Computed values

When a Cl atom (bonded to S; accepting an H bond from O; one of 2 alike) of intact adsorbed SOCl2 on amorphous HfO2 with 6.7 OH groups/nm² (surface coverage 0.84 nm⁻²) is calculated with r²SCAN on r²SCAN+rVV10 geometries (remark: one small patch, and a learned potential made the glass; at best metastable, as a reacted form is lower), the Bader effective charge of chlorine in the ground state is -0.32 e and the initial-state Cl 2p3/2 CLS range over like atoms (max − min) is 0.17 eV.